First-principles data

| Formula | System | Theory | Remark | Fraction of carriers in layer 1 from the bottom at an electron density of 0.3×10¹³ cm⁻² | Fraction of carriers in layer 2 from the bottom at an electron density of 0.3×10¹³ cm⁻² | Fraction of carriers in layer 1 from the bottom at an electron density of 1×10¹³ cm⁻² | Fraction of carriers in layer 2 from the bottom at an electron density of 1×10¹³ cm⁻² | Fraction of carriers in layer 1 from the bottom at an electron density of 3×10¹³ cm⁻² | Fraction of carriers in layer 2 from the bottom at an electron density of 3×10¹³ cm⁻² |
|---|---|---|---|---|---|---|---|---|---|
| stack of two MoSSe monolayers with opposing dipoles (Se-Mo-S/S-Mo-Se) in the AbA BcB arrangement | sites labeled bottom to top, uppercase for anions, carriers induced equally by top and bottom gates, Fermi-Dirac occupations at 300 K, frozen geometry | rev-vdW-DF2 | not checked against measurements | 0.65 | 0.35 | 0.63 | 0.37 | 0.59 | 0.41 |
| antiparallel bilayer HfS2 with AbC AcB stacking | sites labeled bottom to top, uppercase for anions, carriers induced equally by top and bottom gates, Fermi-Dirac occupations at 300 K, frozen geometry | DFT (LDA) | not checked against measurements | 0.22 | 0.78 | 0.32 | 0.68 | 0.42 | 0.58 |
| R-stacked WS2(top)/MoS2(bottom) bilayer in the AbA BcB registry | registry given bottom first, anions in caps, strained to a shared lattice constant a, symmetric dual-gate FET doping, electronic T = 300 K, frozen ions | rev-vdW-DF2 | not checked against measurements | 0.97 | 0.03 | 0.94 | 0.06 | 0.83 | 0.17 |
| stack of two WSSe monolayers with opposing dipoles (Se-W-S/S-W-Se) in the AbA BcB arrangement | sites labeled bottom to top, uppercase for anions, carriers induced equally by top and bottom gates, Fermi-Dirac occupations at 300 K, frozen geometry | DFT (LDA) | not checked against measurements | 0.64 | 0.36 | 0.63 | 0.37 | 0.60 | 0.40 |